HSE06 gives Ga6InN2As5 (Cm, No. 8) a calculated Eg^dir of 0.424 eV.